Calculated properties

Calculations on W5Y36TeO72 (P-1) with DFT (r2SCAN) yield a theoretical density of 5.82 g cm⁻³, an energy above the lowest-energy combination of other phases of 0 meV per atom and an atomisation energy per atom of 7.05 eV atom⁻¹. Calculations on Y3GaC (Pm-3m) with DFT (r2SCAN) yield a theoretical density of 5.06 g cm⁻³, an energy above the lowest-energy combination of other phases of 8 meV per atom, an atomisation energy per atom of 5.17 eV atom⁻¹ and an electronic density of states at the Fermi level N(EF) of 0.07 per eV per atom. With r2SCAN+rVV10, we obtain for CuBaSeF (P4/nmm) a theoretical density of 6.19 g cm⁻³, an energy above the lowest-energy combination of other phases of -31 meV per atom and an atomisation energy per atom of 4.76 eV atom⁻¹. With DFT (r2SCAN), we obtain for Co7Hf4Ge6 (Im-3m) a theoretical density of 10.93 g cm⁻³, an energy above the lowest-energy combination of other phases of -36 meV per atom, an atomisation energy per atom of 5.32 eV atom⁻¹ and an electronic density of states at the Fermi level N(EF) of 0.37 per eV per atom. With DFT (r2SCAN), we obtain for quadruple perovskite Mn4Cu3TmO12 a theoretical density of 6.82 g cm⁻³, an energy above the lowest-energy combination of other phases of 10 meV per atom and an electronic density of states at the Fermi level N(EF) of 0.20 per eV per atom. With DFT (r2SCAN), we obtain for SnZnCu2Te3Se (P1) a theoretical density of 5.90 g cm⁻³, an energy above the lowest-energy combination of other phases of 36 meV per atom and an atomisation energy per atom of 3.05 eV atom⁻¹. Calculations on Pt7Sc3Si4 (C2/m) with DFT (r2SCAN) yield a theoretical density of 12.04 g cm⁻³, an energy above the lowest-energy combination of other phases of 26 meV per atom, an atomisation energy per atom of 6.15 eV atom⁻¹ and an electronic density of states at the Fermi level N(EF) of 0.40 per eV per atom. With DFT (r2SCAN), we obtain for Sc9Ge3N5 (P-62m) a theoretical density of 4.50 g cm⁻³, an atomisation energy per atom of 5.75 eV atom⁻¹ and an electronic density of states at the Fermi level N(EF) of 0.296 per eV per atom.